Calculated properties

1. clean TiN(100) versus NH₂/NH-terminated amorphous Si₃N₄ (4.3 and 4.3 nm⁻², respectively), initial uptake of bis(N,N'-diisopropylacetamidinato)manganese with no inhibitor, P_prec = 10 Pa: transition-state theory on r2SCAN+rVV10 (no better than guessing on published processes) (remark: this method missed its lab check on sticking probabilities; first steps on ideal surfaces, not a film's selectivity; one patch of a glass that a learned potential made; the slab has a lower form; this approach missed its lab check on selectivity; uptake on Si3N4 may be too high; uptake on TiN(100) may be too high) log10 of the uptake rate on TiN(100) over that on Si₃N₄ at 150 °C 1.3, log10 of the uptake rate on TiN(100) over that on Si₃N₄ at 250 °C 1.3